Calculated properties

When Bi_Cu at the fcc Cu Σ9 (221)[11̄0] symmetric tilt grain boundary (1 Bi/(0.39 nm² GB), tension ⊥ GB, T = 0 K, fixed lateral cell, 80-site bicrystal, min. width 5.1 Å, GB–GB distance 12 Å, ε vs. clean bicrystal length, tension > 0) is calculated with GGA-PBEsol, the normal component of stress at 0% extension is -5.7 GPa, the normal component of stress at 3% extension is -0.8 GPa, the normal component of stress at 6% extension is 3.8 GPa, the normal component of stress at 9% extension is 8.0 GPa, the normal component of stress at 12% extension is 9.9 GPa and the normal component of stress at 15% extension is 13.0 GPa. When the protonolysis reaction Ti(CH₃)Cl₃ + (CH₃)₂NNH₂ → Ti(CH₃N(CH₃)NH)(CH₃)Cl₂ + HCl in the gas phase is calculated with ωB97X-D3(BJ), the length of the reacting Ti–Cl bond in the first reactant is 2.17 Å, the Mayer bond order in reactant 1 of the Ti–Cl bond involved in the reaction is 1.15, the Hirshfeld atomic charge on titanium in reactant 1 is 0.45 e, the length of the hydrogen–nitrogen bond that reacts in the second reactant is 1.01 Å and the MBO(H–N) for the reacting bond in the second reactant is 0.99. We ran r2SCAN+rVV10//rev-vdW-DF2 on the dissociation of adsorbed Al(CH3)2Cp into adsorbed Al(CH3)Cp and adsorbed CH₃ on Al/Ir-terminated IrAl(110) (remark: the same calculation in rev-vdW-DF2 missed its lab check; an adsorbate's ring lies on the surface, and has nearly left its metal; close to its periodic image, so may depend on the cell's size) and found that its forward barrier Ea,fwd, referenced to the adsorbed reactant is 0.25 eV. We ran harmonic transition-state theory on rev-vdW-DF2 on O₂(ad) → 2 O(ad) on the Me-amd-precovered Ru(101̄5) surface, 2.4 Me-amd per nm² (1.69 nm² cell, Me-amd: N,N'-dimethylacetamidinate) (remark: this method missed its lab check on clean surfaces' barriers; an adsorbed state may be short-lived; it may split as it lands) and found that its log10 of the rate constant of the forward reaction in s⁻¹ at 200 °C is 13.0, its log10 of the rate constant of the forward reaction in s⁻¹ at 300 °C is 13.0 and its log10 of the rate constant of the forward reaction in s⁻¹ at 400 °C is 13.0.